Calculated properties

AlP₃O₉ in Cc by DFT (r2SCAN) → EFG Vzz (Al) 0.63 ×10²¹ V/m², Al-site field-gradient asymmetry parameter 0.35, Al NQCC (absolute value) 2.24 MHz, highest-frequency Al NQR line 0.658 MHz
BaPd(SeO₃)₂ in C2/c by r²SCAN shifted to the HSE06 gap → direct-transition absorption onset at α = 1 × 10⁴ cm⁻¹ 3.86 eV, computed onset energy in excess of the band gap Eg 0.45 eV, direct-transition absorption onset at α = 10 × 10⁴ cm⁻¹ 5.48 eV, α_dir(589 nm) 0.00 per μm, ideal solar cell efficiency η (thickness L = 0.5 μm, direct absorption) 0.2 %
Cd2V2O7 in C2/m by DFT (r2SCAN) → linear pressure coefficient of Eg -7.7 meV/GPa, computed band gap volume deformation potential 0.71 eV, computed aV (lowest direct gap) -0.07 eV, bulk modulus B 92.0 GPa
CoRuRh₂ in P4/mmm by DFT (r2SCAN) → shear modulus μ 151 GPa, modulus of elasticity 378 GPa, Poisson's ratio σ 0.25, density ρ 11.6 g/cc, bulk modulus B 257 GPa, elastic anisotropy (universal index) 0.34
(H₃O)(H₂)Cl·2H₂O in Cc by r²SCAN+rVV10 → formation energy from the elements -0.87 eV per atom
K₃CaNp₂O₉ in P3m1 by r²SCAN+U → volume per atom 15.6 A^3/atom
Nb₂FeSi₂ in C2/m by DFT (r2SCAN) → nearest-neighbour Fe–Si distance 2.20 Å, nearest-neighbour Nb–Si distance 2.60 Å
NbRuRhPd in Pmmm by DFT (r2SCAN) → Fermi-level density of states 0.67 per eV per atom